Computed values

CaCu4Zn2 (space group I4/mmm) was studied in HSE06 hybrid DFT, where its frequency of the lowest Γ-point optical mode (negative values denote imaginary frequencies) equals 93.77 cm^-1.
Ba<sub>3</sub>Co<sub>2</sub>N<sub>2</sub>Pd<sub>2</sub>Sr (space group #69) was studied in DFT-LDA (remark: doubtful: it includes the strain energy of another functional's geometry), where its excess enthalpy over a mechanical mixture of P4/mmm Sr<sub>2</sub>CoPdN and P4/mmm Ba<sub>2</sub>CoPdN equals 9.008 meV/atom.
YTiNbIr2 (space group I-4m2) was studied in r2SCAN meta-GGA, where its c-axis resistivity scaling figure of merit (ρ<sub>0λ</sub>) equals 17.01 10⁻¹⁶ Ω m².
Within vdW-DF3-opt1, CaV2O6 (space group C2/m) is found to have a calculated E<sub>gap</sub> of 2.85 eV.
Within MACE-MPA-0 (machine-learned potential), IrKS<sub>2</sub> (space group #166) (remark: without LO-TO splitting) is found to have a highest-frequency Γ mode without LO–TO splitting of 344 cm^-1.
NiAuTe (space group F-43m) (on the lattice of NiCuTe) was studied in r2SCAN meta-GGA, where its density of states within about 0.2 eV of the Fermi energy equals 0.386 states/eV per atom, its ⟨v<sub>F</sub>⟩ equals 7.951 10⁵ m/s and its maximum spin magnetic moment on a single atom equals 0.000 μB.
HgNa<sub>2</sub>SiTe<sub>4</sub> (space group #121) was studied in r2SCAN meta-GGA, where its reciprocal of the direction-averaged inverse hole effective mass equals 0.879 m_0.
AsGa<sub>4</sub>In<sub>2</sub>NP<sub>4</sub> (space group #1) was studied in WC (remark: doubtful: it includes the strain energy of another functional's geometry), where its excess enthalpy over a mechanical mixture of R3 In<sub>6</sub>NP<sub>4</sub>As and R3 Ga<sub>6</sub>NP<sub>4</sub>As equals -4.883 meV/atom.
CuIr<sub>2</sub>Ta (space group #139) (biaxial ε<sub>∥</sub> = +0.8%, (001) plane) was studied in r2SCAN meta-GGA, where its frequency of the lowest Γ-point optical mode (negative values denote imaginary frequencies) equals 137.8 cm^-1.
2H-silicon carbide (+1.6% [1-100] uniaxial strain) was studied in GFN1-xTB (tight binding), where its energy relative to the unstrained structure equals 3.135 meV/atom and its longitudinal stress in uniaxial tension (+) or compression (−) equals 5.548 GPa.
GeMn<sub>2</sub> (space group #194) (biaxial ε<sub>∥</sub> = +1%, (0001) plane) was studied in OFR2, where its volume equals 12.6 Å3/atom.
When ZnSiO3 (phase not stated) is measured, the formation enthalpy is -1260 kJ/mol (298 K). Within MACE-MPA-0 (machine-learned potential), ZnSiO<sub>3</sub> (zinc metasilicate) (space group #221) is found to have an enthalpy of formation of -1.90 eV per atom.
Within optB88-vdW, AuIrV<sub>6</sub> (space group #200) is found to have a density of states within about 0.2 eV of the Fermi energy of 1.131 states/eV per atom.
Within LAK, BaIn<sub>2</sub>Mg<sub>2</sub>Na (space group #164) is found to have a density of states within about 0.2 eV of the Fermi energy of 0.577 states/eV per atom.
Within HSE06 hybrid DFT, CaMgSe<sub>2</sub> (space group #123) (biaxial ε<sub>∥</sub> = -1%, (100) plane) is found to have a calculated E<sub>gap</sub> of 2.11 eV.
NaAlAsH (space group P63mc) (-2% uniaxial strain along [11-20]) was studied in GW (G0W0 from r2SCAN), where its calculated direct gap E<sub>g</sub>,dir equals 3.905 eV.
Within DFT (PBEsol), GaHfMn (space group #107) is found to have a frequency of the lowest Γ-point optical mode (negative values denote imaginary frequencies) of 166.2 cm^-1.
LaH2Br (space group R-3m) (at 1.5 GPa) was studied in HSE06+D3, where its frequency of the lowest Γ-point optical mode (negative values denote imaginary frequencies) equals 44.56 cm^-1.
Al4RhNi (space group I422) was studied in HSE06 hybrid DFT, where its K<sub>0</sub> equals 96 GPa.
Within DFT (PBEsol), BeCdPbS<sub>4</sub>Zn (space group #82) (remark: doubtful: the cell and its end members may not have kept one structure) is found to have an excess enthalpy over a mechanical mixture of I-42m BePbZn<sub>2</sub>S<sub>4</sub> and I-42m BePbCd<sub>2</sub>S<sub>4</sub> of -6.670 meV/atom.
Co<sub>2</sub>ReTi<sub>3</sub> (space group #123) was studied in OFR2, where its calculated E<sub>gap</sub> equals 0.00 eV.
CrB-type yttrium monosilicide (space group #63) (-0.8% [100] uniaxial strain) was studied in AM05, where its density of states within about 0.2 eV of the Fermi energy equals 0.548 states/eV per atom and its ⟨v<sub>F</sub>⟩ equals 4.266 10⁵ m/s.
Within HLE16, F<sub>6</sub>INa (space group #148) is found to have an average high-frequency dielectric constant of 2.208, a static refractive index n(0) averaged over directions of 1.486 and a birefringence (n<sub>e</sub> − n<sub>o</sub>) of 0.041.
Au<sub>2</sub>Ge<sub>2</sub>MgSr (space group #164) was studied in r2SCAN meta-GGA, where its calculated E<sub>gap</sub> equals 0.00 eV.